Simulation summary

r2SCAN+U predicts that Mn4Sb2O9 (P-3c1) has a shear modulus of 58 GPa and a Young's modulus of 154 GPa.